With r2SCAN, we obtain for Ca₄LuO(BO₃)₃ [#8] a ΔHf of -3.23 eV/atom.
Calculations on ordered Bi₂Te₀.₅S₂.₅ [#8] with HSE06 yield a theoretical direct band gap of 1.02 eV.